Calculated properties

We ran SCAN on NbSn2PtTe7Se (Pm) (remark: doubtful: it includes the strain energy of another functional's geometry) and found that its enthalpy of formation is -0.2 eV atom⁻¹.
We ran SevenNet-l3i5 (machine-learned potential) on nickel-site aluminum in NiPdK2H6 (P-3m1) (substituted fraction x = 1/6) and found that its substitutional energy is -0.8 eV.
We ran GGA-PBEsol on the (11-20) surface of TiNb3CN3 (R3m) (6.2 Å film) and found that its surface energy σ is 2.8 J m-2.
When a sheet of SbSeCl (R-3m) (3-layer-thick film) is calculated with TASK, the hole eff. mass (directional harmonic avg.) is 3.043 m₀.
When a (100) slab of SnAg2S2Te (Cmc2_1) (film thickness 12.3 Å) is calculated with HISS, the EA is 3.9 eV.
When a (101) slab of Ru3VGe2 (P4/mmm) (film thickness 8.5 Å) is calculated with HSE12, the net spin moment is 0.1 μB per atom.
We ran GGA-PBEsol on a (110) slab of Al4Mg2Sr3 (C2/m) (film thickness 8.8 Å) and found that its work function Φ is 3.1 eV.
When Pt substituting for Au (next to 6 Au and 6 Cu) in Au7Cu2 (P-31m) (1 in 21) is calculated with TM (remark: doubtful: it includes the strain energy of another functional's geometry), the substitutional energy is -0.2 eV.
When neutral zirconium on the bismuth site in Bi2GaZr6 (P-62m) (supercell of 27 atoms) is calculated with DFT-LDA, the average DOS within approximately ±0.4 eV of the Fermi level is 0.770 states/eV per atom.
When potassium manganese chloride (P-1) is calculated with r²SCAN+rVV10, the largest on-site spin moment is 4.378 Bohr magnetons. In experiments on KMnCl3 (orthorhombic, Pnma), the ordered moment is 3.78 μB (for Mn, 1.4 K).
When the (010) surface of Ca2LaIr (Pnma) (14.4 Å film) is calculated with mBEEF, the average DOS within approximately ±0.2 eV of the Fermi level is 0.775 states/eV per atom.
We ran GGA-PBEsol on tetragonal double perovskite barium yttrium tantalate and found that its Voigt–Reuss–Hill shear modulus is 64.88 GPa, its Hill Young's modulus E_H is 169.6 GPa, its elastic stiffness c11 is 237.5 GPa, its elastic stiffness c12 is 95.78 GPa, its elastic stiffness c13 is 87.05 GPa and its elastic stiffness c33 is 307.6 GPa.
When the (001) surface of HfTi2Sb (Cmcm) (5.9 Å film) is calculated with PET-MAD-S 1.6 (machine-learned potential), the surface energy σ is 1.9 J m-2.
We ran WC on a (110) slab of In2TaTi3 (P4/mmm) (film thickness 4.6 Å) and found that its average DOS within approximately ±0.2 eV of the Fermi level is 1.482 states/eV per atom.
When ZnSr2O3 (C2/c) is calculated with HSE12s, the calculated E_g^dir is 4.494 eV.
We ran r2SCAN meta-GGA on IrTa (Pmma) and found that its enthalpy of formation is -0.6 eV atom⁻¹.
When potassium-site strontium in In2KClBr2 (I4/mmm) (substituted fraction x = 1/5) is calculated with r2SCAN meta-GGA, the a is 4.616 angstrom, the lattice parameter c is 19.84 angstrom, the mean dopant-site bond length (CN = 6) is 2.998 angstrom and the relative variation of the volume per atom is 0.810 %.
When a (100) slab of mercury selenide (Pmmn) (film thickness 6.5 Å) is calculated with DFT-LDA, the EA is 4.9 eV.
When Bi2Sb2Ga2Te9 (C2/m) is calculated with rev-vdW-DF2, the V/N is 32 Å³/atom.
We ran r2SCAN meta-GGA on a (100) slab of ZnLiFrPo2 (I-4m2) (film thickness 6.8 Å) and found that its ionisation energy is 4.0 eV.
We ran HISS on a (001) slab of NiSeS (P2_13) (film thickness 5.7 Å) (remark: doubtful) and found that its calculated E_g^dir is 1.964 eV.
When a (010) slab of CaBaO2 (Pnma) (film thickness 3.7 Å) is calculated with MACE-MPA-0 (machine-learned potential), the surface energy σ is 0.4 J m-2.
When Cd2Mg2RbKCs2Sb4 (Fmm2) is calculated with BEEF-vdW (remark: doubtful: the gap is so narrow that the bands may be inverted), the hole eff. mass (directional harmonic avg.) is 0.422 m₀.
We ran DFT-LDA on a (110) slab of Al2Ru3Ti (P4/mmm) (film thickness 8.5 Å) and found that its work function Φ is 4.7 eV.
We ran r2SCAN meta-GGA on Y2SSe2 (C2/m) and found that its enthalpy of formation is -2.3 eV atom⁻¹.
When a (010) slab of SnAuScS2Se (Cmcm) (film thickness 14.0 Å) is calculated with HSE06 hybrid DFT, the calculated E_g^dir is 2.128 eV.
We ran HSE06 hybrid DFT on the (11-20) surface of SrCa3Cu4 (P3m1) (10.4 Å film) and found that its calculated band gap E_g is 0.0 eV.
When Co2NiGe2 (P-6m2) is calculated with GGA-PBEsol (remark: not the ground state), the net spin moment is 0.3 μB per atom.
When neutral titanium on the zirconium site in ZrTi2CrN4 (P4/mmm) (supercell of 32 atoms) is calculated with r2SCAN meta-GGA, the average outward breathing displacement of the defect's nearest neighbours is -0.052 angstrom and the maximum host-atom displacement is 0.061 angstrom.
We ran HSE06 hybrid DFT on niobium-site zirconium (8-fold site) in Nb6Si5 (C2/c) (substituted fraction x = 1/24) and found that its average DOS within approximately ±0.4 eV of the Fermi level is 0.400 states/eV per atom.
When a neutral platinum vacancy (site 3 of 4) in Pt4S4Se3Te (Pm) (supercell of 24 atoms) is calculated with HISS, the average DOS within approximately ±0.4 eV of the Fermi level is 0.116 states/eV per atom.
When the neutral platinum self-interstitial in PdPt5Se12 (C2/m) (36-atom supercell, referenced to the pure elements) is calculated with DFT-LDA (remark: doubtful: it includes the strain energy of another functional's geometry), the defect formation energy is 1.1 eV.